Calculated properties

Formula  Case  Method  Remark  Work function of the bare surface [eV]
bare Ir(111)  ordered monolayer of the alcohol C18H38O (R-OH → RO* + ½ H2, R = octadecyl), 4.49 molecules per nm², 2 per cell  BEEF-vdW on rev-vdW-DF2 geometries  not checked against measurements  5.72
clean Cu(110)  ordered monolayer of the thiol C8H18S (R-SH → RS* + ½ H2, R = octyl), surface density 3.72 molecules per nm², 1 in each cell  rev-vdW-DF2  not checked against measurements  4.73
clean Al(111)  ordered monolayer of the alkyne C10H18 (R-C≡CH → RCC* + ½ H2, R = octyl), surface density 4.15 molecules per nm², 2 in each cell  r²SCAN+rVV10 on rev-vdW-DF2 geometries  not checked against measurements  4.15
clean Ag(111)  ordered monolayer of the carboxylic acid C3H6O2 (R-COOH → RCOO* + ½ H2, R = ethyl), surface density 3.97 molecules per nm², 2 in each cell  optB88-vdW on rev-vdW-DF2 geometries  not checked against measurements; noisy by about 0.05 eV  4.81
clean TiN(100)  ordered monolayer of the phosphonic acid C6H2F5O3P (R-PO(OH)2 → RPO3H* + ½ H2, R = pentafluorophenyl), surface density 3.74 molecules per nm², 2 in each cell  optB88-vdW on rev-vdW-DF2 geometries  not checked against measurements; noisy by about 0.05 eV  3.20
bare CoSi2(111), ending in a Si-Co-Si trilayer  ordered monolayer of the amine C6H7N (R-NH2 → RNH2*, R = phenyl), 3.28 molecules per nm², 2 per cell  optB88-vdW on rev-vdW-DF2 geometries  not checked against measurements; noisy by about 0.05 eV  5.31
adsorbate-free θ-phase TaN(0001) with Ta as the top layer  ordered monolayer of the carboxylic acid C19H38O2 (R-COOH → RCOO* + ½ H2, R = octadecyl), surface density 5.38 molecules per nm², 2 in each cell  rev-vdW-DF2  not checked against measurements  5.27